DFT results

When Sc6Ru4FeCo [P4/mmm] (+3% uniaxial strain along [100]) is calculated with PBEsol+SOC, the density of states within about 0.4 eV of the Fermi level is 0.913 states/eV per atom, the largest spin moment on one atom is 1.810 μB and the largest orbital moment on one atom, in size is 0.082 μB.